Computed values

DFT (r2SCAN) predicts that the (11-20) surface plane of Ba2CaBiO6 (R-3, #148) (9.2 Å film) has an average nearest-neighbor distance ⟨d_NN⟩ of 2.204 Å, a slab thickness between the outermost nuclei of 8.138 Å and a minimum interatomic distance of 2.020 Å. DFT (r2SCAN) gives the (010) surface plane of B4NP2As (Cm, #8) (6.1 Å film) an average nearest-neighbor distance ⟨d_NN⟩ of 1.747 Å, a slab thickness between the outermost nuclei of 5.357 Å and a minimum interatomic distance of 1.421 Å.